DFT (r2SCAN) gives EuYIn in P63/mmc a formation energy per atom of -0.5 eV/atom. r2SCAN+rVV10 predicts that CaIn2F8 in C2/m has a formation energy per atom of -3.2 eV/atom. r2SCAN+U+rVV10 predicts that alpha-MnMoO4-type chromium orthovanadate has a formation energy per atom of -2.3 eV/atom. r2SCAN+U gives CrTi2F9 in Cm a formation energy per atom of -3.5 eV/atom. HSE06+D3 predicts that NSF3 in Pnma has a formation energy per atom of -0.9 eV/atom. DFT (r2SCAN) predicts that MgRh2In in Fm-3m (no spin) has a formation energy per atom of -0.6 eV/atom. r2SCAN+rVV10 predicts that SrGa2O(BO3)2 in R-3c has a formation energy per atom of -2.6 eV/atom. DFT (r2SCAN) gives body-centered tetragonal indium (no spin) a formation energy per atom of 0.0 eV/atom. DFT (r2SCAN) predicts that LuAgSn in P-62m has a formation energy per atom of -0.5 eV/atom. DFT (r2SCAN) gives Bi6MoO12 in R-3 a formation energy per atom of -1.5 eV/atom. DFT (r2SCAN) predicts that LiAu6Zn2 in P42/mnm has a formation energy per atom of -0.3 eV/atom. rev-vdW-DF2 predicts that tetradymite-type Sb2Te2Se has a formation energy per atom of -0.2 eV/atom. hybrid DFT (HSE06) gives Ag2BeGeSe4 in I-4 a formation energy per atom of -0.4 eV/atom. DFT (r2SCAN) gives MgGa2SnAs4 in I-42m a formation energy per atom of -0.4 eV/atom. r2SCAN+U predicts that Rb2NaCeF6 in Fm-3m has a formation energy per atom of -3.5 eV/atom. r2SCANh gives Ag24P7NSe32 in Cm a formation energy per atom of -0.1 eV/atom. rev-vdW-DF2 predicts that bcc SF6 in Im-3m has a formation energy per atom of -1.8 eV/atom. DFT (r2SCAN) predicts that Si12CO24 in P1 (no spin) has a formation energy per atom of -2.8 eV/atom. DFT (r2SCAN) gives YIn2Sn in P4/mmm a formation energy per atom of -0.5 eV/atom. DFT (r2SCAN) predicts that SrZrGe2O7 in C2 has a formation energy per atom of -2.7 eV/atom. r2SCAN+rVV10 predicts that TlIn2GaTe4 in I222 has a formation energy per atom of -0.4 eV/atom. r2SCAN+rVV10 gives simmonsite Na2LiAlF6 a formation energy per atom of -3.5 eV/atom. DFT (r2SCAN) predicts that Ca2Pt2Ge in C2/c has a formation energy per atom of -1.0 eV/atom. r2SCAN+rVV10 predicts that ZnIn2Te4 in I-4 has a formation energy per atom of -0.5 eV/atom. r2SCAN+rVV10 gives Pd2Se3 in Pmmn a formation energy per atom of -0.3 eV/atom. DFT (r2SCAN) gives RuIn2 in Fddd a formation energy per atom of 0.0 eV/atom. DFT (r2SCAN) gives Sc15SnGe32 in Cm a formation energy per atom of -0.5 eV/atom. DFT (r2SCAN) predicts that Y17NiZr6O36 in P1 has a formation energy per atom of -3.6 eV/atom. r2SCAN+rVV10 predicts that MgCN2 in R-3m has a formation energy per atom of -0.8 eV/atom. Experimentally, MgCN2 (R-3m) has a formation enthalpy of -60.3 kcal/mol (298 K). r2SCAN+rVV10 predicts that PbY2O2 in I4/mmm has a formation energy per atom of -2.8 eV/atom. r2SCAN+rVV10 predicts that LaBiOS2 in P4/nmm has a formation energy per atom of -2.0 eV/atom. HSE06+D3 predicts that Bi2Sn3Te6 in R-3m has a formation energy per atom of -0.3 eV/atom.